Calculated properties

With r2SCAN meta-GGA, we obtain for YNi4As2 (#136) an a-axis plasma energy of 2.4 eV and a plasma frequency ωp along c of 3.6 eV. With r2SCAN meta-GGA, we obtain for PrPtSn (#62) an intraband plasma frequency Ωp of 3.4 eV, an rms electron speed at EF of 0.44 ×10⁶ m/s, a density of states at the Fermi level for both spins of 0.54 per eV per atom, an electron-phonon coupling strength of 0.50, an electron-phonon coupling parameter for transport of 0.52 and an energy below which phonons contribute 50% of the transport coupling constant λtr of 9.4 meV. Calculations on Hf2Au (#139) with r2SCAN meta-GGA yield an intraband plasma frequency Ωp of 3.8 eV, an rms electron speed at EF of 0.65 ×10⁶ m/s, a density of states at the Fermi level for both spins of 0.27 per eV per atom, an electron-phonon coupling strength of 0.27, an electron-phonon coupling parameter for transport of 0.27 and an energy below which phonons contribute 50% of the transport coupling constant λtr of 7.5 meV. Calculations on TaNbC2 (#123) with PBEsol+SOC yield an intraband plasma frequency Ωp of 7.8 eV, an rms electron speed at EF of 0.87 ×10⁶ m/s, a logarithmic moment ωln of the Eliashberg function of 26 meV, an Allen–Dynes root-mean-square phonon frequency ω2 of 40 meV, an Eliashberg function moment 2∫ω α²F(ω) dω of 1300 meV² and a phonon energy at which the cumulative electron-phonon coupling λ(ω) reaches half its total of 21 meV. With r2SCAN meta-GGA, we obtain for CuCo2S4 (Fd-3m) an intraband plasma frequency Ωp of 2.6 eV, an rms electron speed at EF of 0.24 ×10⁶ m/s, a logarithmic moment ωln of the Eliashberg function of 22 meV, an Allen–Dynes root-mean-square phonon frequency ω2 of 28 meV, an Eliashberg function moment 2∫ω α²F(ω) dω of 430 meV² and a phonon energy at which the cumulative electron-phonon coupling λ(ω) reaches half its total of 24 meV. Calculations on TbNi4B (#191) with r2SCAN meta-GGA yield an intraband plasma frequency Ωp of 3.6 eV, an rms electron speed at EF of 0.42 ×10⁶ m/s, a logarithmic moment ωln of the Eliashberg function of 18 meV, an Allen–Dynes root-mean-square phonon frequency ω2 of 26 meV, an Eliashberg function moment 2∫ω α²F(ω) dω of 160 meV² and a phonon energy at which the cumulative electron-phonon coupling λ(ω) reaches half its total of 17 meV. Calculations on Ca2PdPt2 (#71) with PBEsol+SOC yield an intraband plasma frequency Ωp of 3.3 eV, an rms electron speed at EF of 0.50 ×10⁶ m/s, a density of states at the Fermi level for both spins of 0.35 per eV per atom, an electron-phonon coupling strength of 0.20, an electron-phonon coupling parameter for transport of 0.18 and an energy below which phonons contribute 50% of the transport coupling constant λtr of 11 meV. With PBEsol+SOC, we obtain for TaW3 (#10) an intraband plasma frequency Ωp of 6.2 eV, an rms electron speed at EF of 0.82 ×10⁶ m/s, a density of states at the Fermi level for both spins of 0.36 per eV per atom, an electron-phonon coupling strength of 0.16, an electron-phonon coupling parameter for transport of 0.17 and an energy below which phonons contribute 50% of the transport coupling constant λtr of 20 meV. With PBEsol+SOC, we obtain for BaPtSi (#198) an intraband plasma frequency Ωp of 2.2 eV, an rms electron speed at EF of 0.44 ×10⁶ m/s, a logarithmic moment ωln of the Eliashberg function of 15 meV, an Allen–Dynes root-mean-square phonon frequency ω2 of 22 meV, an Eliashberg function moment 2∫ω α²F(ω) dω of 96 meV² and a phonon energy at which the cumulative electron-phonon coupling λ(ω) reaches half its total of 13 meV. With r2SCAN meta-GGA, we obtain for Ti2VSi6 (#21) an intraband plasma frequency Ωp of 4.2 eV, an rms electron speed at EF of 0.54 ×10⁶ m/s, a density of states at the Fermi level for both spins of 0.31 per eV per atom, an electron-phonon coupling strength of 0.25, an electron-phonon coupling parameter for transport of 0.24 and an energy below which phonons contribute 50% of the transport coupling constant λtr of 33 meV. With r2SCAN meta-GGA, we obtain for γ-MoNi3 an intraband plasma frequency Ωp of 3.9 eV, an rms electron speed at EF of 0.29 ×10⁶ m/s, a density of states at the Fermi level for both spins of 0.81 per eV per atom, an electron-phonon coupling strength of 0.32, an electron-phonon coupling parameter for transport of 0.32 and an energy below which phonons contribute 50% of the transport coupling constant λtr of 23 meV. Calculations on HfTaN (#129) with PBEsol+SOC yield an intraband plasma frequency Ωp of 5.0 eV, an rms electron speed at EF of 0.53 ×10⁶ m/s, a logarithmic moment ωln of the Eliashberg function of 19 meV, an Allen–Dynes root-mean-square phonon frequency ω2 of 32 meV, an Eliashberg function moment 2∫ω α²F(ω) dω of 510 meV² and a phonon energy at which the cumulative electron-phonon coupling λ(ω) reaches half its total of 16 meV. With r2SCAN meta-GGA, we obtain for CaIrGe3 (#107) an intraband plasma frequency Ωp of 4.2 eV, an rms electron speed at EF of 0.65 ×10⁶ m/s, a density of states at the Fermi level for both spins of 0.31 per eV per atom, an electron-phonon coupling strength of 0.49, an electron-phonon coupling parameter for transport of 0.47 and an energy below which phonons contribute 50% of the transport coupling constant λtr of 14 meV. With r2SCAN meta-GGA, we obtain for B2 MgAg an intraband plasma frequency Ωp of 8.6 eV, an rms electron speed at EF of 1.38 ×10⁶ m/s, a density of states at the Fermi level for both spins of 0.27 per eV per atom, an electron-phonon coupling strength of 0.24, an electron-phonon coupling parameter for transport of 0.25 and an energy below which phonons contribute 50% of the transport coupling constant λtr of 9.5 meV. Calculations on Sr4Bi3 (#220) with r2SCAN meta-GGA yield an intraband plasma frequency Ωp of 1.8 eV, an rms electron speed at EF of 0.23 ×10⁶ m/s, a density of states at the Fermi level for both spins of 0.86 per eV per atom, an electron-phonon coupling strength of 0.46, an electron-phonon coupling parameter for transport of 0.46 and an energy below which phonons contribute 50% of the transport coupling constant λtr of 6.7 meV. With r2SCAN meta-GGA, we obtain for YPdGa2 (#63) an intraband plasma frequency Ωp of 4.4 eV, an rms electron speed at EF of 0.61 ×10⁶ m/s, a density of states at the Fermi level for both spins of 0.37 per eV per atom, an electron-phonon coupling strength of 0.37, an electron-phonon coupling parameter for transport of 0.39 and an energy below which phonons contribute 50% of the transport coupling constant λtr of 13 meV. Calculations on Pd3Si (Pnma) with r2SCAN meta-GGA yield an intraband plasma frequency Ωp of 2.8 eV, an rms electron speed at EF of 0.46 ×10⁶ m/s, a density of states at the Fermi level for both spins of 0.21 per eV per atom, an electron-phonon coupling strength of 0.17, an electron-phonon coupling parameter for transport of 0.17 and an energy below which phonons contribute 50% of the transport coupling constant λtr of 13 meV. With PBEsol+SOC, we obtain for NiAs-type CuSn an a-axis plasma energy of 8.4 eV and a plasma frequency ωp along c of 7.5 eV. With r2SCAN meta-GGA, we obtain for NdPdP (#194) an intraband plasma frequency Ωp of 2.8 eV, an rms electron speed at EF of 0.46 ×10⁶ m/s, a logarithmic moment ωln of the Eliashberg function of 15 meV, an Allen–Dynes root-mean-square phonon frequency ω2 of 19 meV, an Eliashberg function moment 2∫ω α²F(ω) dω of 96 meV² and a phonon energy at which the cumulative electron-phonon coupling λ(ω) reaches half its total of 16 meV. Calculations on La3NiPt2In3 (#189) with PBEsol+SOC yield an intraband plasma frequency Ωp of 3.0 eV, an rms electron speed at EF of 0.29 ×10⁶ m/s, a density of states at the Fermi level for both spins of 0.94 per eV per atom, an electron-phonon coupling strength of 0.60, an electron-phonon coupling parameter for transport of 0.64 and an energy below which phonons contribute 50% of the transport coupling constant λtr of 11 meV. With r2SCAN meta-GGA, we obtain for A15 V3Co an intraband plasma frequency Ωp of 3.5 eV, an rms electron speed at EF of 0.35 ×10⁶ m/s, a logarithmic moment ωln of the Eliashberg function of 26 meV, an Allen–Dynes root-mean-square phonon frequency ω2 of 28 meV, an Eliashberg function moment 2∫ω α²F(ω) dω of 210 meV² and a phonon energy at which the cumulative electron-phonon coupling λ(ω) reaches half its total of 26 meV. With PBEsol+SOC, we obtain for SrAuIn2Ge (#107) an intraband plasma frequency Ωp of 4.4 eV, an rms electron speed at EF of 0.86 ×10⁶ m/s, a density of states at the Fermi level for both spins of 0.24 per eV per atom, an electron-phonon coupling strength of 0.33, an electron-phonon coupling parameter for transport of 0.31 and an energy below which phonons contribute 50% of the transport coupling constant λtr of 8.6 meV. With PBEsol+SOC, we obtain for ScTe2 (Immm) an a-axis plasma energy of 2.5 eV, a plasma frequency along the b axis of 5.7 eV and a plasma frequency ωp along c of 1.4 eV. Calculations on La3Ru (#62) with r2SCAN meta-GGA yield an intraband plasma frequency Ωp of 1.8 eV, an rms electron speed at EF of 0.19 ×10⁶ m/s, a density of states at the Fermi level for both spins of 1.04 per eV per atom, an electron-phonon coupling strength of 1.17, an electron-phonon coupling parameter for transport of 1.14 and an energy below which phonons contribute 50% of the transport coupling constant λtr of 6.5 meV. With r2SCAN meta-GGA, we obtain for Pt3Te2 (#155) an intraband plasma frequency Ωp of 3.8 eV, an rms electron speed at EF of 0.58 ×10⁶ m/s, a density of states at the Fermi level for both spins of 0.34 per eV per atom, an electron-phonon coupling strength of 0.26, an electron-phonon coupling parameter for transport of 0.27 and an energy below which phonons contribute 50% of the transport coupling constant λtr of 11 meV. With r2SCAN meta-GGA, we obtain for Ta2Te (#129) an intraband plasma frequency Ωp of 2.2 eV, an rms electron speed at EF of 0.21 ×10⁶ m/s, a density of states at the Fermi level for both spins of 0.99 per eV per atom, an electron-phonon coupling strength of 1.31, an electron-phonon coupling parameter for transport of 1.27 and an energy below which phonons contribute 50% of the transport coupling constant λtr of 11 meV. With PBEsol+SOC, we obtain for TiIrGa (#189) an intraband plasma frequency Ωp of 1.6 eV, an rms electron speed at EF of 0.21 ×10⁶ m/s, a logarithmic moment ωln of the Eliashberg function of 17 meV, an Allen–Dynes root-mean-square phonon frequency ω2 of 21 meV, an Eliashberg function moment 2∫ω α²F(ω) dω of 87 meV² and a phonon energy at which the cumulative electron-phonon coupling λ(ω) reaches half its total of 18 meV. Calculations on EuPb3 (Pm-3m) with GGA-PBEsol yield a plasma energy of the carriers of each spin of 2.6 eV, a N(EF) per spin of 0.18 per eV per atom, an electron–phonon coupling constant λ for each spin channel of 0.22 and an electron–phonon transport coupling constant λtr for carriers of either spin of 0.23. With PBEsol+SOC, we obtain for HfRhIrZn (#216) an intraband plasma frequency Ωp of 2.6 eV, an rms electron speed at EF of 0.62 ×10⁶ m/s, a density of states at the Fermi level for both spins of 0.10 per eV per atom, an electron-phonon coupling strength of 0.07, an electron-phonon coupling parameter for transport of 0.07 and an energy below which phonons contribute 50% of the transport coupling constant λtr of 14 meV. With r2SCAN meta-GGA, we obtain for CuInSn (#216) an intraband plasma frequency Ωp of 7.6 eV, an rms electron speed at EF of 1.18 ×10⁶ m/s, a density of states at the Fermi level for both spins of 0.34 per eV per atom, an electron-phonon coupling strength of 0.41, an electron-phonon coupling parameter for transport of 0.40 and an energy below which phonons contribute 50% of the transport coupling constant λtr of 12 meV. Calculations on Pd6Sn2As (#189) with PBEsol+SOC yield an intraband plasma frequency Ωp of 3.9 eV, an rms electron speed at EF of 0.71 ×10⁶ m/s, a logarithmic moment ωln of the Eliashberg function of 8.2 meV, an Allen–Dynes root-mean-square phonon frequency ω2 of 12 meV, an Eliashberg function moment 2∫ω α²F(ω) dω of 34 meV² and a phonon energy at which the cumulative electron-phonon coupling λ(ω) reaches half its total of 8.0 meV. Calculations on Zr6PtSb2 (#189) with PBEsol+SOC yield an a-axis plasma energy of 1.9 eV and a plasma frequency ωp along c of 4.9 eV.